HSE run on V_O–N complex near the a-SiO2/a-InGaZnO4 interface, a-InGaZnO4 side of interface 1, d = 3.3 Å (remark: one site in one model; a metastable level; the glass itself may hold the carrier; this method missed its lab check) finished: thermodynamic charge-state transition energy (0/-1) measured from the valence band top of amorphous InGaZnO4 = 1.75 eV
HSE run on an O vacancy near the interface of amorphous Al2O3 on amorphous InGaZnO4, 0.7 Å into the amorphous InGaZnO4 from interface 2, at a site bonded to 1 Al + 1 Ga + 1 In (remark: one site in one model; a metastable level; the glass itself may hold the carrier; this method missed its lab check) finished: thermodynamic charge-state transition energy (+1/0) measured from the valence band top of amorphous InGaZnO4 = 1.84 eV, EC − Et (+1/0, a-InGaZnO4) = 0.78 eV, thermodynamic charge-state transition energy (+1/0) measured from the valence band top of amorphous Al2O3 = 1.72 eV, EC − Et (+1/0, a-Al2O3) = 3.72 eV